First-principles data

We ran r2SCAN meta-GGA on monoclinic Ca₂Mg₃Au₂In (space group Cm) and found that its dip position in the reflection spectrum is 650 nm and its reflectivity at the dip is 58 %.